Simulation summary

According to DFT-r2SCAN, Cs3HSe2O8 (space group #15) has an electron band mass of 0.58 m_e.